First-principles data

| compound | symmetry | system | method | remark | result |
|---|---|---|---|---|---|
| AgInSn2 | P4/mmm | - | TM | - | theoretical band gap E$_g$ 0.00 eV |
| Cd$_4$Se$_5$Sn | I-4 | +2% equibiaxial strain in (001) | GGA-PBEsol | - | volume per atom 30.0 Å^3/atom |
| BW$_2$ | I4/mcm | under uniaxial strain of +1.5% in the [100] direction | r²SCAN | without LO-TO splitting | maximum zone-center phonon frequency (no LO-TO splitting) 586 1/cm |
| MgTiO3 | Cmcm | on the lattice of MgSiO3 | HSE06 | - | min. optical phonon freq. at Γ (imag. as negative) 64.20 1/cm |
| Ag$_2$Sn | C2/c | - | GGA-PBEsol | - | λ 0.512; electron mean free path at 300 K 8.821 nm |
| ordered In$_{0.5}$Ga$_{0.5}$P | Cmmm | - | LDA | doubtful: it includes the strain energy of another functional's geometry | mixing enthalpy with respect to P42/mnm GaP and P42/mnm InP 15.18 meV atom⁻¹ |
| Ga3B2P5 | R3m | - | GGA-PBEsol | - | volume per atom 16.5 Å^3/atom |
| ZrAl2 | P6/mmm | -3% uniaxial strain along [1-100] | vdW-DF3-opt2 | doubtful | ΔE vs. the undeformed cell 9.140 meV atom⁻¹ |